Simulation summary

| compound | symmetry | case | theory | remark | result |
|---|---|---|---|---|---|
| orthorhombic CrGa4 | Immm | lattice parameters set to MoGa4 values | PBE | doubtful | magnetic moment 0.39 μB/atom |
| monoclinic InO6Sc3 | Cm | - | SevenNet-0 (machine-learned potential) | - | mean atomic volume 12.7 A^3/atom |
| monoclinic ordered Sc0.5In0.5N | C2/m | biaxially strained by +1.6% in the (001) plane | PET-MAD-S 1.6 (machine-learned potential) | - | energy relative to the unstrained structure 6.664 meV atom⁻¹; half-trace of the in-plane stress tensor (compression negative) 5.434 GPa |
| trigonal ordered WSe0.25Te1.75 | P3m1 | biaxially strained by -1% in the (0001) plane | HSE06@PBE | - | computed bandgap 1.04 eV |